Simulation summary

| crystal | space group | system | experimental value | method | remark | theoretical energy gap [eV] |
|---|---|---|---|---|---|---|
| Ag₃SbSe₃ | R3c | - | - | DFT-PBEsol | doubtful: the gap is so narrow that the bands may be crossed or inverted | 0.1 |
| Fr2NaGaCl6 | Fm-3m | - | - | hybrid DFT (HSE06) | - | 4.2 |
| ZnTiTa | P4/nmm | - | - | HSE12s | - | 0.0 |
| AgInTe2 | I-42d | - | band gap = 0.95 eV (chalcopyrite) | hybrid DFT (HSE06) | - | 1.0 |
| AgGaSe₂O₈ | C2/m | (001) plane strained biaxially by -3% | - | r2SCAN+D3(BJ)-ATM | - | 2.2 |
| HfMnCuRh | F4̄3m | - | - | hybrid DFT (HSE06) | - | 0.0 |
| CaScNi₂As₂ | P3̄m1 | - | - | HSE03+SOC | - | 0.0 |
| Li₂ZnThTe₄ | P2/m | - | - | optB86b-vdW | - | 0.5 |